Computed values

With r2SCAN, we obtain for Hf2Sn2S5O3 in Cm a volume of 19.0 Å³ per atom. Calculations on ScZnAlO4 in R3m with SevenNet-0 (machine-learned potential) yield a volume of 11.1 Å³ per atom. With vdW-DF-cx, we obtain for InGaZnO4 in R3m a volume of 12.0 Å³ per atom. Calculations on ordered InAs0.75Sb0.25 in I-42m with GFN1-xTB (tight binding) yield a volume of 29.7 Å³ per atom.